Simulation summary

rev-vdW-DF2 predicts that the band of the antisymmetric C-H stretch of CH2 bonded to C and Mo (mixed with the antisymmetric C-H stretch of CH3 bonded to C; one mode per cell) at the reacting site after the step O-MoCl4* + AlEt3 → O-MoEtCl3* + AlEt2Cl (earlier: MoCl5 binds at O-H and loses Cl as HCl) on α-cristobalite SiO2(101) surface with 4.9 single silanol groups per nm² (slab model with a cell area of 1.6 nm²) (remark: not checked against measurements; the product may have lower forms) has an infrared intensity per cell for polarization perpendicular to the surface of 0.0 km/mol.
GGA-PBEsol gives the band of the C-C stretch of CH3 bonded to C (mixed with the skeletal bend at C bonded to three C and Hf; 2 modes per cell) at the reacting site after the step Si-H* + Hf(MeCp)2Me(OMe) → Si-Hf(MeCp)2(OMe)* + CH4 on H-passivated Si(100)-2×1 surface made up of H–Si–Si–H dimers (slab model with a cell area of 1.2 nm²) (remark: not checked against measurements; the product may have lower forms; rough, from few k-points) a total in-plane IR intensity per cell (both components added) of 91 km/mol.